Simulation summary

| Compound | Space group | Theory | Atomic volume [Å3/atom] |
|---|---|---|---|
| orthorhombic Al3CoTi2 | Pmm2, #25 | MACE-MPA-0 (machine-learned potential) | 14.8 |